Calculated properties

| Compound | Case | Method | Remark | Result |
|---|---|---|---|---|
| aluminum-doped wurtzite Zn₀.₆₇Mg₀.₃₃O (8.33% of the cation sites) with 4.17% compensating cation vacancies | σ = 0, monodomain, single SQS configuration, Zn₂₆Mg₁₆Al₄O₄₈ | DFT-HSE06 | not checked against measurements | elastic stiffness coefficient c11 (Voigt notation) 200 GPa; elastic stiffness coefficient c12 (Voigt notation) 106 GPa; elastic stiffness coefficient c13 (Voigt notation) 93 GPa; elastic stiffness coefficient c33 (Voigt notation) 160 GPa; elastic stiffness coefficient c44 (Voigt notation) 46 GPa |
| lanthanum-doped wurtzite GaN (33.3% of cation sites) | (0001) growth plane, +1% biaxial strain, one quasi-random Ga₃₂La₁₆N₄₈ simulation cell, free of domain walls | r2SCAN+rVV10 | not checked against measurements | elastic stiffness coefficient c11 (Voigt notation) 174 GPa; elastic stiffness coefficient c12 (Voigt notation) 100 GPa; elastic stiffness coefficient c13 (Voigt notation) 96 GPa; elastic stiffness coefficient c33 (Voigt notation) 199 GPa; elastic stiffness coefficient c44 (Voigt notation) 38 GPa |
| lanthanum-doped wurtzite Al₀.₇₅Sc₀.₂₅N (16.7% of cation sites) | (0001) growth plane, +1% biaxial strain, one quasi-random Al₂₈Sc₁₂La₈N₄₈ simulation cell, free of domain walls | DFT (LDA) | not checked against measurements | elastic stiffness coefficient c11 (Voigt notation) 215 GPa; elastic stiffness coefficient c12 (Voigt notation) 130 GPa; elastic stiffness coefficient c13 (Voigt notation) 118 GPa; elastic stiffness coefficient c33 (Voigt notation) 185 GPa; elastic stiffness coefficient c44 (Voigt notation) 68 GPa |
| cadmium-doped Hf₀.₅Zr₀.₅O₂ in the polar Pca2_1 phase, Cd on 6.25% of cation sites with compensating V_O on 3.12% of O sites | mechanically free, single Hf₁₅Zr₁₅Cd₂O₆₂ SQS, monodomain, long axis as 1, polarization as 3, sign of P taken from the fluorite reference | DFT (LDA) | not checked against measurements | elastic stiffness coefficient c11 (Voigt notation) 375 GPa; elastic stiffness coefficient c22 (Voigt notation) 368 GPa; elastic stiffness coefficient c33 (Voigt notation) 371 GPa; elastic stiffness coefficient c23 (Voigt notation) 134 GPa; elastic stiffness coefficient c13 (Voigt notation) 134 GPa; elastic stiffness coefficient c12 (Voigt notation) 160 GPa |
| lead-doped Hf₀.₅Zr₀.₅O₂ in the polar Pca2_1 phase, Pb on 6.25% of cation sites with compensating V_O on 3.12% of O sites | mechanically free, single Hf₁₅Zr₁₅Pb₂O₆₂ SQS, monodomain, long axis as 1, polarization as 3, sign of P taken from the fluorite reference | DFT-r2SCAN | not checked against measurements | elastic stiffness coefficient c11 (Voigt notation) 330 GPa; elastic stiffness coefficient c22 (Voigt notation) 343 GPa; elastic stiffness coefficient c33 (Voigt notation) 345 GPa; elastic stiffness coefficient c23 (Voigt notation) 112 GPa; elastic stiffness coefficient c13 (Voigt notation) 93 GPa; elastic stiffness coefficient c12 (Voigt notation) 118 GPa |
| wurtzite AlN with 8.33% Mg and 8.33% Si on the cation sublattice | (0001) growth plane, +1% biaxial strain, one quasi-random Al₄₀Mg₄Si₄N₄₈ simulation cell, free of domain walls | r2SCAN+rVV10 | not checked against measurements | elastic stiffness coefficient c11 (Voigt notation) 372 GPa; elastic stiffness coefficient c12 (Voigt notation) 122 GPa; elastic stiffness coefficient c13 (Voigt notation) 105 GPa; elastic stiffness coefficient c33 (Voigt notation) 334 GPa; elastic stiffness coefficient c44 (Voigt notation) 121 GPa |
| ZnO:Se (wurtzite, 8.33% of anion sites substituted) | no external stress, supercell composition Zn₄₈O₄₄Se₄, one polar domain | DFT (LDA) | not checked against measurements | elastic stiffness coefficient c11 (Voigt notation) 202 GPa; elastic stiffness coefficient c12 (Voigt notation) 123 GPa; elastic stiffness coefficient c13 (Voigt notation) 112 GPa; elastic stiffness coefficient c33 (Voigt notation) 229 GPa; elastic stiffness coefficient c44 (Voigt notation) 36 GPa |
| wurtzite AlN with 4.17% Be and 4.17% Si on the cation sublattice | σ = 0, monodomain, single SQS configuration, Al₄₄Be₂Si₂N₄₈ | DFT-PBEsol | not checked against measurements | elastic stiffness coefficient c11 (Voigt notation) 380 GPa; elastic stiffness coefficient c12 (Voigt notation) 135 GPa; elastic stiffness coefficient c13 (Voigt notation) 106 GPa; elastic stiffness coefficient c33 (Voigt notation) 356 GPa; elastic stiffness coefficient c44 (Voigt notation) 112 GPa |
| silicon-doped wurtzite Al₀.₆₇Sc₀.₃₃N (6.25% of the cation sites) with 2.08% compensating cation vacancies | σ = 0, monodomain, single SQS configuration, Al₂₈Sc₁₆Si₃N₄₈ | DFT-HSE06 | not checked against measurements | elastic stiffness coefficient c11 (Voigt notation) 306 GPa; elastic stiffness coefficient c12 (Voigt notation) 142 GPa; elastic stiffness coefficient c13 (Voigt notation) 124 GPa; elastic stiffness coefficient c33 (Voigt notation) 204 GPa; elastic stiffness coefficient c44 (Voigt notation) 95 GPa |
| zinc-doped wurtzite BeO (4.17% of cation sites) | σ = 0, monodomain, single SQS configuration, Be₄₆Zn₂O₄₈ | DFT (LDA) | not checked against measurements | elastic stiffness coefficient c11 (Voigt notation) 442 GPa; elastic stiffness coefficient c12 (Voigt notation) 136 GPa; elastic stiffness coefficient c13 (Voigt notation) 102 GPa; elastic stiffness coefficient c33 (Voigt notation) 483 GPa; elastic stiffness coefficient c44 (Voigt notation) 135 GPa |
| calcium-doped HfO₂ in the polar Pca2_1 phase, Ca on 3.12% of cation sites with compensating V_O on 1.56% of O sites | biaxially strained (-1%) (111) film, one Hf₃₁CaO₆₃ special quasi-random supercell, monodomain state, direction 1 the long axis and direction 3 the polar axis, with P measured from fluorite | DFT-r2SCAN | not checked against measurements | elastic stiffness coefficient c11 (Voigt notation) 402 GPa; elastic stiffness coefficient c22 (Voigt notation) 407 GPa; elastic stiffness coefficient c33 (Voigt notation) 404 GPa; elastic stiffness coefficient c23 (Voigt notation) 136 GPa; elastic stiffness coefficient c13 (Voigt notation) 124 GPa; elastic stiffness coefficient c12 (Voigt notation) 158 GPa |
| wurtzite AlN with 8.33% Zn and 8.33% Ti on the cation sublattice | σ = 0, monodomain, single SQS configuration, Al₄₀Zn₄Ti₄N₄₈ | r2SCAN+rVV10 | not checked against measurements | elastic stiffness coefficient c11 (Voigt notation) 373 GPa; elastic stiffness coefficient c12 (Voigt notation) 145 GPa; elastic stiffness coefficient c13 (Voigt notation) 116 GPa; elastic stiffness coefficient c33 (Voigt notation) 331 GPa; elastic stiffness coefficient c44 (Voigt notation) 110 GPa |
| wurtzite GaN with 8.33% Be and 8.33% Ti on the cation sublattice | σ = 0, monodomain, single SQS configuration, Ga₄₀Be₄Ti₄N₄₈ | r2SCAN+rVV10 | not checked against measurements | elastic stiffness coefficient c11 (Voigt notation) 348 GPa; elastic stiffness coefficient c12 (Voigt notation) 136 GPa; elastic stiffness coefficient c13 (Voigt notation) 105 GPa; elastic stiffness coefficient c33 (Voigt notation) 369 GPa; elastic stiffness coefficient c44 (Voigt notation) 92 GPa |
| wurtzite AlN with 8.33% Ca and 8.33% Hf on the cation sublattice | σ = 0, monodomain, single SQS configuration, Al₄₀Ca₄Hf₄N₄₈ | r2SCAN+rVV10 | not checked against measurements | elastic stiffness coefficient c11 (Voigt notation) 331 GPa; elastic stiffness coefficient c12 (Voigt notation) 140 GPa; elastic stiffness coefficient c13 (Voigt notation) 118 GPa; elastic stiffness coefficient c33 (Voigt notation) 290 GPa; elastic stiffness coefficient c44 (Voigt notation) 101 GPa |
| silicon-doped HfO₂ in the polar Pca2_1 phase, Si on 6.25% of cation sites | biaxially strained (-2%) (001) film, one Hf₃₀Si₂O₆₄ special quasi-random supercell, monodomain state, direction 1 the long axis and direction 3 the polar axis, with P measured from fluorite | r2SCAN+rVV10 | not checked against measurements | elastic stiffness coefficient c11 (Voigt notation) 393 GPa; elastic stiffness coefficient c22 (Voigt notation) 379 GPa; elastic stiffness coefficient c33 (Voigt notation) 418 GPa; elastic stiffness coefficient c23 (Voigt notation) 148 GPa; elastic stiffness coefficient c13 (Voigt notation) 126 GPa; elastic stiffness coefficient c12 (Voigt notation) 159 GPa |
| polar orthorhombic (Pca21) Hf0.5Zr0.5O2 with Ti on 6.25% of the cation sites | (111) film at +2% biaxial strain, one quasi-random Hf15Zr15Ti2O64 cell, single domain, axis 1 the long one and 3 along the polarization as counted from fluorite | DFT-r2SCAN | not checked against measurements | elastic stiffness coefficient c11 (Voigt notation) 186 GPa; elastic stiffness coefficient c22 (Voigt notation) 359 GPa; elastic stiffness coefficient c33 (Voigt notation) 360 GPa; elastic stiffness coefficient c23 (Voigt notation) 104 GPa; elastic stiffness coefficient c13 (Voigt notation) 33 GPa; elastic stiffness coefficient c12 (Voigt notation) 60 GPa |